Formula & Symmetry & Functional & Computed DD-RSH-CAM minimum direct gap minus fundamental gap [eV] \\
\hline
Cd4ZnTe5 & R3m & DD-RSH-CAM with spin-orbit coupling & 0.00 \\
Mg2GaSbO6 & R3 & DD-RSH-CAM with spin-orbit coupling & 0.12 \\
In$_2$TeS$_2$ & I4$_1$md & DD-RSH-CAM with spin-orbit coupling & 0.00 \\
Ag$_2$CdSiS$_4$ & I$\bar{4}$2m & DD-RSH-CAM with spin-orbit coupling & 0.17 \\
Ba$_3$Hf$_2$O$_7$ & I4/mmm & DD-RSH-CAM with spin-orbit coupling & 0.11 \\
RbNaTa$_2$O$_6$ & Amm2 & DD-RSH-CAM with spin-orbit coupling & 0.31 \\
YBO$_3$ & Cmcm & DD-RSH-CAM with spin-orbit coupling & 0.03 \\
Hg2SiTe4 & I-4 & DD-RSH-CAM with spin-orbit coupling & 0.00 \\